First-principles data

When MnAu₆Al [I4/mmm] is calculated with r2SCAN, the resistivity × MFP, worst axis is 13.4 ×10⁻¹⁶ Ω m² and the spin polarization of the current is 26 %.

We ran r2SCAN on BaSr₂Au [R3̄m] and found that its resistivity × MFP, worst axis is 560 ×10⁻¹⁶ Ω m².

We ran r2SCAN on Sr₂Pt₃AlSi₄ [P4̄m2] and found that its resistivity × MFP, worst axis is 27.4 ×10⁻¹⁶ Ω m².

When Y₂Mg₃ [P4/mmm] is calculated with r2SCAN, the resistivity × MFP, worst axis is 46.5 ×10⁻¹⁶ Ω m² and the spin polarization of the current is 9 %.

We ran r2SCAN on Sr4Cu3Ga [Pmm2] and found that its resistivity × MFP, worst axis is 53.3 ×10⁻¹⁶ Ω m².

When LaCu₄Al [Cmmm] is calculated with r2SCAN, the resistivity × MFP, worst axis is 16.0 ×10⁻¹⁶ Ω m².

When LaNi₄ZnGa₂ [R3̄m] is calculated with r2SCAN, the resistivity × MFP, worst axis is 15.9 ×10⁻¹⁶ Ω m².

We ran r2SCAN on Ti₂SnN [R3m] and found that its resistivity × MFP, worst axis is 31.9 ×10⁻¹⁶ Ω m².